Formula & Space group & Case & Theory & Remark & Result & experiment \\
\hline
tetragonal Sr₂TiRuO₆ (strontium titanium ruthenium oxide) & #87 & +0.8% biaxial strain in the (001) plane & PBEsol & - & cell volume per atom 11.9 Å^3/atom & - \\
BaSrNbZrO6 & Pmmm & - & PBE & doubtful: it includes the strain energy of another functional's geometry & enthalpy of formation -3.01 eV atom⁻¹ & - \\
rhombohedral Rb₄CdAsP & #160 & - & PET-OMat-S+D3(BJ) (machine-learned potential) & - & bulk elastic modulus 14 GPa & - \\
rock-salt GeC & #225 & - & PBE & - & ⟨vF⟩ 6.913 10⁵ m/s; energy per atom referenced to the Cm structure 492.0 meV per atom & - \\
trigonal In₂Ga₅AlN₈ (indium gallium aluminum nitride) & #156 & +1.6% biaxial strain in the (0001) plane & PBE+D3(BJ) & - & calculated energy band gap 0.59 eV & - \\
monoclinic WTeMo₂O₁₂ & #8 & -1.5% biaxial strain in the (001) plane & HSE06@PBE & - & calculated minimum direct energy gap 2.699 eV & - \\
rhombohedral MgHgSeTe & #160 & - & PET-OMat-S (machine-learned potential) & - & cell volume per atom 31.9 Å^3/atom & - \\
corundum-type Ti2O3 & R-3c & -0.5% biaxial strain in the (10-10) plane & PBEsol & - & unit-cell parameter c 13.81 Å; density 4.707 g/cm^3; mean distance to the closest neighbouring atom 1.994 Å; shortest Ti–X distance (X in the first shell) 1.992 Å; largest Ti–ligand distance in the first coordination shell 2.057 Å; perpendicular strain ε⊥ along the (10-10) normal 0.495 % & unstrained Ti2O3 (corundum, R-3c): a = 5.149, c = 13.642 Å (298 K); unstrained Ti2O3 (α-Al2O3 type, R-3c): density = 4.578 g/cm³ (300 K, X-ray density) \\
tetragonal SiC & #119 & +2% biaxial strain in the (001) plane & r²SCAN & - & density of states within about 0.2 eV of the Fermi energy 0.240 states/eV per atom; average in-plane stress (tensile positive) 2.673 GPa & - \\
rock-salt InN & Fm-3m & - & LDA & - & bulk elastic modulus 194 GPa & bulk modulus = 163 GPa (rock-salt, high-pressure phase, zero-pressure value, energy-dispersive XRD) \\
monoclinic K₄AgAuBiSb & #8 & - & PBEsol & - & directionally averaged hole effective mass (harmonic mean) 1.204 mₑ & - \\
cubic Co₂₂B₆Sb & #225 & - & PBE & - & a-axis length 10.50 Å & - \\